Simulation summary

We ran CCSD(T)//ωB97X-D3(BJ) on the gas-phase dissociative ionization e⁻ + PH(iPr) → P(iPr)⁺ (rearranged) + H + 2 e⁻ (remark: not checked against measurements) and found that its thermodynamic energy threshold E_thr at 0 K is 11.25 eV.
When the gas-phase dissociative electron attachment e⁻ + Ru(EtCp)Me(CO) → Ru(EtCp)Me⁻ + CO is calculated with PBE0-D3(BJ)//ωB97X-D3(BJ) (remark: not checked against measurements; a ground state's spin is unsure), the thermodynamic energy threshold E_thr at 0 K is 1.75 eV.
We ran ωB97M-V//ωB97X-D3(BJ) on the gas-phase ion-pair formation e⁻ + tmeda → CH2NMe2⁺ + CH2NMe2⁻ + e⁻ (parent molecule: tetramethylethylenediamine) (remark: not checked against measurements) and found that its thermodynamic energy threshold E_thr at 0 K is 8.81 eV.
We ran B2GP-PLYP-D3(BJ)//ωB97X-D3(BJ) on ion-pair production in the gas phase (e + AgCl(NH₃) → NH₃⁺ + AgCl⁻ + e) (remark: not checked against measurements) and found that its thermodynamic energy threshold E_thr at 0 K is 9.83 eV.